WRbN₂F (space group P4/mmm, #123)
functional: r2SCAN
formation energy: -0.89 eV/atom

Pd2CoF6 (space group P42/mnm)
functional: PBE+U
formation energy: -1.72 eV/atom

Ta₂O₅ (space group P1̄, #2)
functional: PBE
remark: doubtful: it includes the strain energy of another functional's geometry
formation energy: -2.83 eV/atom
observed: Ta2O5 (phase not stated): formation enthalpy = -2050 kJ/mol (298 K)

Al₂LaBaGe₂ (space group Pmm2, #25)
functional: PET-MAD-S 1.6 (machine-learned potential)
formation energy: -0.65 eV/atom